DFT results

Formula & Space group & System & Method & Remark & Result \\
\hline
Ca2Zn2AsPH2 & Cm & - & GW (G0W0 from PBEsol) & - & calculated bandgap 1.66 eV \\
rhombohedral Fe$_2$Co$_2$Ni & R3m & (11-20) face, slab thickness = 7.4 Å & HSE12s & - & electron work function 3.89 eV \\
YScAl2N4 & P2/m & Ti substituting for Sc, 1 in 4 & HSE06 hybrid DFT & doubtful & total spin moment per cell 0.000 μ_B; maximum atom-resolved spin moment 0.000 μ_B \\
trigonal K$_3$NaFe$_2$O$_8$ & P-3m1 & - & HLE17 & - & maximum atom-resolved spin moment 1.383 μ_B \\
rhombohedral PdCu & R-3m & - & DFT (PBEsol) & - & DOS within ~0.2 eV of E$_F$ 0.479 states/eV per atom; average Fermi velocity 6.292 10⁵ m/s \\
monoclinic Al$_4$InAs$_2$Sb$_3$ & Cm & - & HSE06 hybrid DFT & doubtful: it includes the strain energy of another functional's geometry & mixing energy relative to In$_5$As$_2$Sb$_3$ and Al$_5$As$_2$Sb$_3$ in the Cm structure 3.924 meV/atom \\
Zr2Zn2GaAl & P-6m2 & - & DFT (PBEsol) & - & wavenumber of the lowest-lying optical phonon at the Brillouin zone centre (negative if imaginary) 63.46 cm^-1 \\
tetragonal Cd$_3$Hg$_2$S$_4$Se & I-4m2 & (100) face, slab thickness = 8.3 Å & r2SCAN meta-GGA & - & calculated bandgap 1.29 eV \\
rhombohedral Mn$_2$Cr$_3$GaS$_8$ & R-3m & neutral Cr-site vacancy, vs. pure elements, 28 atoms/cell & MACE-MPA-0 (machine-learned potential) & - & ΔE$_f$ 2.53 eV \\
tetragonal Y$_4$AgZn & P4/mmm & - & rev-vdW-DF2 & - & DOS within ~0.2 eV of E$_F$ 1.423 states/eV per atom \\
monoclinic Sr$_3$Al$_2$Sn$_4$ & C2/m & - & MACE-MPA-0 (machine-learned potential) & - & cell volume per atom 29.8 Å^3/atom \\
tetragonal InGa$_6$As$_7$ & I-4m2 & neutral In-on-As antisite defect (site 1 of 4), periodic cell with 28 atoms & TASK & doubtful: the moment doesn't fit the electron count, so bands are partly filled on this k-mesh & total spin moment per cell 0.715 μ_B; maximum atom-resolved spin moment 0.074 μ_B \\
tetragonal AuCuIn$_2$Te$_4$ & I-4 & substitutional Cd impurity at the Au site, 1 in every 5 substituted & BEEF-vdW & - & calculated occupied-unoccupied gap 0.000 eV \\
trigonal LiBaInCl$_6$ & P312 & - & DFT (PBEsol) & doubtful & direction-averaged hole mass m$_h$ (harmonic mean) 3.240 m_0 \\
orthorhombic Ga$_2$Te$_5$ & Cmc2$_1$ & - & HSE06+D3 & - & cell volume per atom 32.6 Å^3/atom \\
tetragonal VNb$_2$TaC$_4$ & P4/mmm & substitutional Hf impurity at the Nb site, 1 in every 8 substituted & HSE06 hybrid DFT & doubtful: the cells may differ in a second way, such as a distortion that only some of them made, so their differences needn't come from the stated change & DOS within ~0.4 eV of E$_F$ 0.334 states/eV per atom \\
Ag2Al3 & R-3m & - & DFT (PBEsol) & - & DOS within ~0.4 eV of E$_F$ 0.308 states/eV per atom \\
hexagonal FrZnAs & P-6m2 & substitutional Ag impurity at the Zn site, 1 in every 12 substituted & PET-MAD-S 1.6 (machine-learned potential) & - & substitutional energy 0.86 eV \\
MgBi2O4 & C2/m & S substituting for O (next to 1 Bi and 2 Mg), 1 in 16 & HSE06 hybrid DFT & - & a 10.77 angstrom; b-axis length 3.463 angstrom; lattice parameter c 6.725 angstrom; doped-site bond distance d$_{avg}$, averaged over the 3 nearest neighbours 2.634 angstrom; volume change per atom 4.185 % \\
orthorhombic InCu$_3$Ga$_4$O$_8$ & Pmm2 & substitutional Zn impurity at the Ga site (site 1 of 2), 1 in every 8 substituted & DFT-LDA & doubtful: it includes the strain energy of another functional's geometry & substitutional energy 1.51 eV \\
orthorhombic Rb$_2$Mn$_3$Se$_4$ & Ibam & neutral Mn-site vacancy (site 1 of 2), vs. pure elements, 36 atoms/cell & DFT (PBEsol) & not the ground state & ΔE$_f$ 0.35 eV \\
trigonal InGaPSb & P3m1 & substitutional S impurity at the P site, 1 in every 9 substituted & r²SCAN+rVV10 & doubtful & substitutional energy 0.01 eV \\
monoclinic Pt$_5$Ag$_6$ & C2/m & (001) face, slab thickness = 13.3 Å & EAM (force field) & - & surface energy σ 1.43 J/m² \\
Na2CaGeBr6 & R3 & Se substituting for Br (site 1 of 2), 1 in 18 & HSE06 hybrid DFT & - & a 7.337 angstrom; lattice parameter c 19.67 angstrom; doped-site bond distance d$_{avg}$, averaged over the 4 nearest neighbours 2.813 angstrom; volume change per atom -0.667 % \\